Simulation summary

Crystal	Symmetry	Theory	R2SCAN gap without the coupling [eV]	observed
Rb2LiBiF6	Fm-3m, no. 225	r2SCAN meta-GGA	5.53	-
LiPdPSe4	I4/mcm, no. 140	r2SCAN meta-GGA	0.84	-
Li2TlBiCl6	R-3, no. 148	r2SCAN meta-GGA	3.68	-
LuBiCd2O6	R-3, no. 148	r2SCAN meta-GGA	1.55	-
C14H8N2S2	P21/c, no. 14	r2SCAN meta-GGA	2.28	-
AgBi(SO4)2	R-3, no. 148	r2SCAN meta-GGA	3.96	-
rhombohedral Sb2Se3	R-3m, no. 166	r2SCAN meta-GGA	0.17	Sb2Se3 (orthorhombic, Pnma): band gap = 1.2 eV (0 K, approximate)
Cu2MgS2	P-3m1, no. 164	r2SCAN meta-GGA	1.37	-
Ac5As2O10Cl	C2/m, no. 12	r2SCAN meta-GGA	3.84	-
KSe3	C2, no. 5	r2SCAN meta-GGA	0.67	-
C7H5Cl2NS	P21/c, no. 14	r2SCAN meta-GGA	2.94	-
SiO2	P6322, no. 182	r2SCAN meta-GGA	6.17	SiO2 (amorphous, fused silica): band gap = 9.0 eV (298 K)
CsNaB2Br8	P-3, no. 147	r2SCAN meta-GGA	5.21	-
CsAu2AsS4	I222, no. 23	r2SCAN meta-GGA	1.59	-
SrTi2O5	Cmcm, no. 63	r2SCAN meta-GGA	2.75	-
La2PdN2	I4/mmm, no. 139	r2SCAN meta-GGA	0.36	-
galenobismutite (PbBi2S4)	-	r2SCAN meta-GGA	1.26	-
Sr2AgBiO6	P21/c, no. 14	r2SCAN meta-GGA	1.51	-
Li2Sr3Si2	Pbcm	r2SCAN meta-GGA	0.59	-
Li2CaMgCl6	R3, no. 146	r2SCAN meta-GGA	6.48	-
CsRb2KBr4	P2/m, no. 10	r2SCAN meta-GGA	4.92	-
Ca3Y3N5	P-1, no. 2	r2SCAN meta-GGA	0.34	-
CsP4H7	P1, no. 1	r2SCAN meta-GGA	2.26	-
K3LaBi2O6	P-3m1, no. 164	r2SCAN meta-GGA	3.48	-